PdTi39N40 (space group I4/m) | r2SCAN | total magnetic moment per atom: 0.00 μB per atom
EuLu6ZrMo12O48 (space group P1) | PBE0 (remark: the magnetic order is undecided) | total magnetic moment per atom: 0.10 μB per atom
TlBi12O20 (space group I23) | r2SCAN | total magnetic moment per atom: 0.00 μB per atom
YPd2Si (space group Pnma) | PBEsol | total magnetic moment per atom: 0.00 μB per atom
Mg3Zn5Hf4O16 (space group P2) | revTPSS | total magnetic moment per atom: 0.00 μB per atom
LSO (Lu2SiO5) (space group P2_1/c) | r2SCAN | total magnetic moment per atom: 0.00 μB per atom
Cs2KYH6 (space group P21) | r2SCAN | total magnetic moment per atom: 0.00 μB per atom
Re2MnOsIr4 (space group Pmma) | r2SCAN | total magnetic moment per atom: 0.00 μB per atom